First-principles data

When the recoil ejection of TiO from the surface of initially bare TiN(100), then modified (N replaced by O: 1.4 per nm²) (kick along the outward normal to the group TiO as a whole with ligands that it shared with its neighbours, which has 4 Ti-N and 4 O-Ti bonds to the surface and whose Ti lies 0.20 Å below the highest atom, 0.71 nm² cell at 0 K, one trajectory after a recoil of 11.17 eV) is calculated with r2SCAN molecular dynamics, the rise of the TiO (at 9.22 fs) is 0.520 Å, the rise of the TiO (at 19.4 fs) is 1.05 Å, the rise of the TiO (at 30.78 fs) is 1.56 Å, the rise of the TiO (at 44.48 fs) is 2.05 Å, the rise of the TiO (at 60.38 fs) is 2.51 Å and the rise of the TiO (at 82.83 fs) is 3.04 Å.